Computed values

r²SCAN+rVV10 gives the monoclinic Rb₂HOCl (0 1 0) surface (P2₁/m, No. 11) (film 8.8 angstroms in thickness) an ionization energy of 5.05 eV.
HISS gives the tetragonal Cd₄MgSe₅ (1 0 0) surface (I4̄, No. 82) (film 14.4 angstroms in thickness) an ionization energy of 6.44 eV.
HSE06 gives the (010) surface of ScAlO3 (P21/m) (11.3 Å film) an ionization energy of 6.36 eV.
HSE06 gives the monoclinic Ba₂CN₂I₂ (0 1 0) surface (C2/m, No. 12) (film 4.7 angstroms in thickness) an ionization energy of 5.94 eV.
HSE06 predicts that the tetragonal In₂BP₃ (1 0 0) surface (I4̄m2, No. 119) (film 7.5 angstroms in thickness) has an ionization energy of 4.88 eV.
r2SCAN predicts that a thin (112̄0)-oriented layer of NaKGe₂As₂ (roughly 8 Å in thickness, outermost Na sites occupied by Ag) (remark: doubtful: the cells may differ in a second way, such as a distortion that only some of them made, so their differences needn't come from the stated change) has an ionization energy of 3.48 eV.
PBEsol+U+SOC predicts that the tetragonal holmium orthovanadate (1 0 0) surface (I4₁/amd, No. 141) (film 3.6 angstroms in thickness) has an ionization energy of 7.09 eV.
HSE06 predicts that the chalcopyrite SnCdSb₂ (1 1 0) surface (film 13.8 angstroms in thickness) has an ionization energy of 4.90 eV.